Crystal; Case; Method; Isotropic ¹³C hyperfine coupling a [MHz]; Axial ¹³C hyperfine coupling b (A∥ = a + 2b) [MHz]; Net spin on the atom (in its Voronoi cell) [electrons]
cubic diamond (carbon); defect pair of Ge on a lattice site and B on a lattice site, charge 0, spin 1/2, about C3v symmetry, nucleus: C with 4 C at 1.53 to 1.54 Å, 3.69 Å from the atom with the most spin, mean of 3 alike; DD-PBE0 on HSE06 geometries; 8.11; 1.87; 0.013